Simulation summary

Hf<sub>4</sub>PdPt<sub>3</sub> [Pm] was studied in r2SCAN meta-GGA, where its volume equals 18.6 Å³/atom. Pd<sub>6</sub>Au<sub>2</sub>Zn [C2/m] was studied in r2SCAN meta-GGA, where its unscreened plasma energy of free electrons equals 4.39 eV, its least unscreened plasma energy over polarisations equals 3.90 eV, its plasmonic quality −ε1/ε2 at 633 nm equals 0.54, its sunlight absorbed by an opaque piece equals 33 %, its daylight through a 10 nm film equals 25 % and its width of hyperbolic range equals 0.00 eV. Na<sub>2</sub>ScInO<sub>4</sub> [P2/m] was studied in r2SCAN meta-GGA, where its distance to the next valence band equals 0.12 eV. Within r2SCAN+rVV10, C12H13NO4S [P-1] is found to have a volume of 9.1 Å³/atom. Within r2SCAN+U, Mg<sub>14</sub>FeAlO<sub>16</sub> [Pmmm] is found to have a hole mass (along a) of 2.1 m_e. Within r2SCAN meta-GGA, Pt5GeSb [P4/mmm] is found to have a plasma frequency of 4.33 eV, a rms Fermi velocity of 4.51 ×10⁵ m/s, a resistivity times mean free path of 13.9 ×10⁻¹⁶ Ω m², a lowest plasma frequency of 3.92 eV, a highest plasma frequency of 5.05 eV and a resistivity times mean free path along best axis of 10.7 ×10⁻¹⁶ Ω m². Within r2SCAN + SOC, delafossite LuAgO<sub>2</sub> is found to have a valence spin splitting of 0.00 meV, a valence spin splitting coefficient α of 0.00 eV Å, a conduction spin splitting of 0.00 meV and a conduction spin splitting coefficient α of 0.00 eV Å. Ba<sub>4</sub>Bi<sub>6</sub>Se<sub>13</sub> [P2<sub>1</sub>/m] was studied in r2SCAN+rVV10, where its formation energy equals -1.16 eV/atom. Na2Lu3(TeO3)4I3 [P2/c] was studied in HSE06 hybrid DFT, where its calculated least direct gap equals 3.24 eV, its calculated band gap with spin-orbit coupling equals 2.93 eV and its calculated least direct gap with spin-orbit coupling equals 3.10 eV. Within r2SCAN meta-GGA, Y<sub>6</sub>MgFe<sub>2</sub> [Immm] is found to have a volume of 26.9 Å³/atom. BaAgZnGe2 [I-4m2] was studied in r2SCAN meta-GGA, where its states at the Fermi level per eV per atom of its element (Ba 5d) equals 0.33, its states at the Fermi level per eV per atom of its element (Ag 4d) equals 0.074, its states at the Fermi level per eV per atom of its element (Zn 3d) equals 0.010, its states at the Fermi level per eV per atom of its element (Ge 4s) equals 0.026 and its states at the Fermi level per eV per atom of its element (Ge 4p) equals 0.40. Within r2SCAN+rVV10, C<sub>14</sub>H<sub>10</sub>O<sub>2</sub>N<sub>2</sub>Cl<sub>2</sub> [P-1] is found to have an electron mass (at 17° from b) of 2.3 m_e, an electron mass (at 18° from the normal to the ab plane) of 8.3 m_e and an electron mass (at 6° from the normal to the bc plane) of 20 m_e. Within r2SCAN meta-GGA, LaMn<sub>2</sub>Si<sub>3</sub> [Cmcm] is found to have a states at the Fermi level per eV per atom of its element (La 5d) of 0.39, a states at the Fermi level per eV per atom of its element (La 4f) of 0.069, a states at the Fermi level per eV per atom of its element (Mn 3d) of 0.54 and a states at the Fermi level per eV per atom of its element (Si 3p) of 0.093. SrCaCuSi3 [Fmmm] was studied in r2SCAN meta-GGA, where its unscreened plasma energy of free electrons equals 1.82 eV, its least unscreened plasma energy over polarisations equals 1.41 eV, its lowest plasmon equals 13.54 eV, its sunlight absorbed by an opaque piece equals 59 %, its daylight through a 10 nm film equals 31 % and its width of hyperbolic range equals 0.00 eV. Within r2SCAN meta-GGA, Sr2RhPtZn6 [Fm-3m] is found to have a plasma frequency of 3.72 eV, a rms Fermi velocity of 6.29 ×10⁵ m/s and a resistivity times mean free path of 24.8 ×10⁻¹⁶ Ω m². Within r2SCAN meta-GGA, BaMgAu<sub>2</sub>Ga [I-4m2] is found to have an interband ε2 (0.5 eV) of 75, an interband ε2 (0.75 eV) of 41, an interband ε2 (1 eV) of 44, an interband ε2 (1.25 eV) of 25, an interband ε2 (1.5 eV) of 26 and an interband ε2 (2 eV) of 12.